Computed values

amorphous In-Ga-Zn oxide (In:Ga:Zn = 1:1:2), O atom (bonded to 1 In, 1 Ga and 1 Zn; 3.48 Å from the defect) at interstitial H (charge +1; as a hydroxyl; nearest metals Zn at 2.3 Å, Zn at 2.4 Å, Ga at 2.8 Å, Zn at 3.1 Å and Ga at 3.2 Å) by HSE06 on r²SCAN geometries (remark: such values missed their lab check; a learned potential made the glass) -> ¹⁷O quadrupolar coupling constant C_Q 5.13 MHz